r2SCAN predicts that Al2AgLi2 (space group R-3m, rhombohedral) has an energy of formation of -0.2 eV per atom.
r2SCAN+U gives delafossite copper(I) gallium oxide a share of the heat-carrying phonons' scattering that is by four-phonon collisions at 300 K by the Boltzmann equation in r2SCAN+U of 14.3 %.
r2SCAN predicts that Fe8Al (space group R-3) has a net moment of 2.2 μB per atom.
r2SCAN predicts that ZnCa2Ge3 (space group P63/mmc, hexagonal) has a volume of 22 Å³ per atom.